gas-phase reaction Sb(iPr)Cl2 → SbCl2 + iPr by ωB97M-V//PBE0-D3(BJ) => bond dissociation enthalpy at 298 K 223.2 kJ/mol, Gibbs energy of reaction at 298 K and 1 bar 167 kJ/mol, Gibbs energy of reaction at 500 K and 1 bar 128 kJ/mol, Gibbs energy of reaction at 700 K and 1 bar 90 kJ/mol
gas-phase reaction Mo(MeCp)(CO)2(NO) → Mo(MeCp)(CO)(NO) + CO by ωB97M(2)//PBE0-D3(BJ) (remark: this method missed its lab check) => bond dissociation enthalpy at 298 K 208.8 kJ/mol
the gas-phase reaction P(SiH3)Cl2 → PCl2 + SiH3 by r2SCAN-D4//PBE0-D3(BJ) => bond dissociation enthalpy at 298 K 231.4 kJ/mol
gas-phase reaction ZrF4(C2H4) → ZrF4 + C2H4 by ωB97M(2)//PBE0-D3(BJ) (remark: not checked against measurements) => bond dissociation enthalpy at 298 K 30.3 kJ/mol
the gas-phase reaction Sr(acnac)2 → Sr(acnac) + acnac, acnac: 4-methylamino-3-penten-2-onato by ωB97M(2)//PBE0-D3(BJ) (remark: not checked against measurements) => bond dissociation enthalpy at 298 K 434.2 kJ/mol
gas-phase reaction Ti(NH2)2(NMe2)2 → Ti(NH2)(NMe2)2 + NH2 by CCSD(T)//PBE0-D3(BJ) (remark: not checked against measurements) => bond dissociation enthalpy at 298 K 379.4 kJ/mol
gas-phase reaction SbMe2(SiMe3) → SbMe2 + SiMe3 by r2SCAN-D4//PBE0-D3(BJ) => bond dissociation enthalpy at 298 K 232.4 kJ/mol
gas-phase reaction Ag(hfac) → Ag + hfac, hfac: hexafluoroacetylacetonato by CCSD(T)//PBE0-D3(BJ) (remark: not checked against measurements) => bond dissociation enthalpy at 298 K 282.4 kJ/mol